Computed values

compound  system  functional  remark  result
isolated slab with 6 metal-atom layers built from bulk P21/c HfO$_2$ in the (111) orientation  no adsorbates, 1 Si_Hf per 49 Å² supercell, dopants in the second cation plane  r2SCAN on r2SCAN+rVV10 geometries  not checked against measurements  solution energy (taking up α-cristobalite and giving off monoclinic HfO2) 1.629 eV per Si; change on doping in the vacuum-level step (face near the dopants minus far face) -0.03 eV
unsupported 6-cation-layer slab model of the rutile (P42/mnm) TiO$_2$ (110) surface  2×1 lateral cell (38 Å²), no adsorbates, 1 substitutional Si at Ti sites, dopants in the film centre  r2SCAN on r2SCAN+rVV10 geometries  not checked against measurements  solution energy (taking up α-cristobalite and giving off rutile TiO2) 1.201 eV per Si; magnitude of the change on doping in the vacuum-level step 0.17 eV
a free-standing (111) film of 6 cation layers cut from polar orthorhombic (Pca21) ZrO2  polar axis c, with 1 × (OH⁻ added on the positive face and H⁺ added on the negative face), doped with 1 Si for Zr per 46 Å² cell, dopants in the outermost cation layer at the polarization's negative face  one-shot HSE06 on r2SCAN+rVV10 orbitals and geometries  not checked against measurements; includes a lasting rearrangement of the host  solution energy (taking up α-cristobalite and giving off monoclinic ZrO2) 0.815 eV per Si